We ran PBEsol ΔSCF on r2SCAN+rVV10 geometries on a surface Ir atom (bonded to 9 Ir, and to C of the adsorbate; 1.1 Å below the adsorbate-free surface's top heavy atom) beside reacted CF2 (split into CF (on Ir and O) and F (on Ir)) on Ir(111) slab with a p(2×2) array of O adatoms in threefold fcc positions (¼ monolayer) (at a coverage of 0.98/nm²) (remark: its lab check passed, but had no case like this; other products may be lower) and found that its core-level Ir 4f7/2 binding energy (from the Fermi level, calibrated to one measured line) is 60.75 eV and its core-level Ir 4f7/2 binding-energy shift (relative to the substrate's own line) is -0.06 eV.
When the reaction Cl* + H* → HCl(g) (recombinative desorption) at the two atoms of one dimer (Ge-Cl and Ge-H) on otherwise adsorbate-free Si$_{0.5}$Ge$_{0.5}$(001) 2×1 surface, epitaxially strained to Si (−2.0%) (slab model with a 2.36 nm² lateral cell) is calculated with r2SCAN+rVV10 (remark: not checked against measurements; one random arrangement of the alloy; the reference surface relaxed to a lower form), the reaction energy (to the separated products) is 1.87 eV, the reaction energy (to the adsorbed products, before desorption) is 1.64 eV and the desorption energy of the gaseous product is 0.23 eV.
We ran ωB97M-V/SMD//B3LYP-D4 on the silicon nitride wet-etch step in which water, aided by H$_{3}$PO$_{4}$, cleaves the Si-N bond of the model cluster Si(NHSiH$_{3}$)$_{3}$-NH$_{2}$ in aqueous solution (1 M etchant, 3 more waters treated explicitly, associative channel) (remark: this method missed its lab check) and found that its electronic energy of the reactant complex relative to the separated reactants is -79.5 kJ/mol, its electronic energy of the first transition state relative to the separated reactants (Si-O forms) is -54.9 kJ/mol, its electronic energy of the first intermediate relative to the separated reactants (adduct) is -98.2 kJ/mol, its electronic energy of the second transition state relative to the separated reactants (2 H transfers) is -73.1 kJ/mol, its electronic energy of the second intermediate relative to the separated reactants (adduct) is -115.2 kJ/mol and its electronic energy of the third transition state relative to the separated reactants (Si-O forms) is -65.4 kJ/mol.
We ran harmonic transition-state theory on optB88-vdW//rev-vdW-DF2 on the reaction SiHCH3* → CH3* + SiH* on Si-terminated TaSi2(10-12) (remark: the same calculation in rev-vdW-DF2 missed its lab check on barriers) and found that its log10 of the backward rate constant in s⁻¹ (300 °C, per site at unit coverages) is 2.7.
When the Σ35 (513)[11-2] symmetric tilt grain boundary in fcc Ag is calculated with r2SCAN + Landauer transport (remark: this method missed its lab check), the specific resistance is 0.0948 fΩ m², the mean electron reflection probability is 7.79 % and the Landauer conductance per area is 0.8214 ×10¹⁵ S/m².
When V_O in amorphous In-Ga-Zn-O (In:Ga:Zn = 2:1:2 at. ratio) (E$_{F}$ = E$_{CBM}$, μ = ½E(O$_{2}$)) is calculated with DFT-HSE06 (remark: a learned potential made the glass; not checked against measurements), the standard deviation over sites of the formation energy (charge +2) is 0.66 eV.
We ran transition-state theory on optB88-vdW//r2SCAN+rVV10 on the reaction Hf(NMe2)4 → C8H23HfN4* + H* (by C-H scission; Hf(NMe2)4 = tetrakis(dimethylamido)hafnium) at a full inhibitor layer of (dimethylamino)trimethylsilane (bound by SiMe3(NMe2) → SiC5H14N* + ½ H2; 1.8 per nm²) on bare Pt(111) (1.67 nm² cell, gas at 10 Pa) (remark: not checked against measurements; from a constrained structure, not a true saddle; with estimated vibrations) and found that its Arrhenius activation energy of the reaction from the adsorbed state (250 °C) is 0.71 eV, its log10 of the rate constant of the reaction from the adsorbed state in s⁻¹ (250 °C) is 2.4, its log10 of the reverse rate constant in s⁻¹ (250 °C) is 11.5 and its log10 of the reaction probability per collision (250 °C) is -8.7.
We ran DFT (LDA) on wurtzite ZnO with Na on 16.7% of the cation sites and Al on 16.7% of the cation sites (stress-free, one quasi-random Zn32Na8Al8O48 cell) (remark: not checked against measurements) and found that its static permittivity perpendicular to c (at fixed strain) is 8.81 and its static permittivity along c (at fixed strain) is 9.37.
When F-atom loss on electron ionization of gaseous SiHFClBr (products: SiHClBr⁺ + F + 2 e⁻) is calculated with r2SCAN-D4//ωB97X-D3(BJ) (remark: not checked against measurements), the thermochemical threshold energy at 0 K is 14.24 eV.
We ran r2SCAN+rVV10 on rescaled rev-vdW-DF2 geometries on one carbon atom incorporated on the ruthenium sublattice of RuAl at 1.3 Å below the aluminum-terminated (100) face (off-site relaxation of C) (remark: the same calculation in rev-vdW-DF2 missed its lab check on pure metals) and found that its substitution energy (C taken from gaseous CH4 minus 2 H2, Ru returned to solid Ru) is 4.34 eV and its segregation energy (from the like site 4.3 Å deep, negative if this site is favored) is 0.12 eV.
We ran HISS on an Ga3≡N• dangling bond near the SiO$_{2}$/polar GaN interfaces (1.0 Å into the GaN from interface 2, the N face, (000-1), of GaN against SiO2, total charge 0, reaction: N• + H2 → N-H + H) (remark: one path at one site in one model; the products have a lower arrangement; not checked against measurements) and found that its reverse barrier is 1.17 eV.
When an H atom (neighbours Ga at 1.65 Å (which has 3 O), In at 1.88 Å (4 O); nearest O at 2.72 and 2.77 Å) at an O vacancy holding two H (charge +1; as two H on metals; the missing O was bonded to 2 In and 1 Ga; nearest metals Ga at 1.7 Å, In at 2.1 Å, Zn at 3.1 Å, In at 3.3 Å and Zn at 3.3 Å) in a-InGaZnO (In:Ga:Zn = 5:1:6) is calculated with DFT-r2SCAN (remark: a learned potential made the glass; the structure isn't a minimum in HSE06; this form is never the stable one in HSE06), the isotropic ¹H hyperfine coupling is 2.1 MHz, the principal ¹H hyperfine value (smallest in size) is 0.3 MHz, the principal ¹H hyperfine value (middle in size) is -0.6 MHz and the principal ¹H hyperfine value (largest in size) is 6.5 MHz.